W (Im-3m), Rh solute substituting for W at the screw dislocation with Burgers vector 1/2⟨111⟩, b = 1/2⟨111⟩, line direction ⟨111⟩, defect spacing of 8.2 Å along the line
functional: DFT-PBEsol
remark: the same calculation in r2SCAN missed its lab check
dislocation binding energy Eb (Eb > 0 means attraction): 1.13 eV

Si (Fd-3m), interstitial Cr at the perfect 60° dislocation, Burgers vector 1/2⟨110⟩, line along ⟨110⟩, glide plane (111), core structure: glide set, with a 5/7 ring and its core atoms paired along the line, one defect per 15.4 Å of line
functional: DFT-r2SCAN
remark: this method missed its lab check
binding energy to the dislocation (positive = attractive) at a Fermi level 0.21 eV above the VBM: 0.52 eV
binding energy to the dislocation (positive = attractive) at a Fermi level 0.34 eV above the VBM: 0.52 eV

AsGa (F-43m), Si substituting for As at the As core of a 30° Shockley partial, Burgers vector 1/6⟨112⟩, line along ⟨110⟩, glide plane (111), core structure: glide set, with its core atoms paired along the line, one defect per 16.0 Å of line
functional: DFT-r2SCAN
remark: this method missed its lab check in Si; includes the potential of a charged line, which depends on the cell
Eb to the dislocation (q = -1, Eb > 0 attractive): 0.61 eV

SiC (P63mc), interstitial Si at the Si core of the Frank partial of vacancy type, 4H polytype, Burgers vector 1/4[0001], line along ⟨11-20⟩, fault plane (0001), lowest core structure found, one defect per 12.3 Å of line
functional: DFT-r2SCAN
remark: this method missed its lab check in Si; the core shifts or is rebuilt, so it depends on the defects' spacing
binding energy to the dislocation (positive = attractive) for a mid-gap Fermi level, charge state +1 at the core and +2 in the bulk: 5.90 eV
Eb to the dislocation (q = +2, Eb > 0 attractive): 5.45 eV
Eb to the dislocation (q = +1, Eb > 0 attractive): 6.72 eV
Eb to the dislocation (q = 0, Eb > 0 attractive): 6.69 eV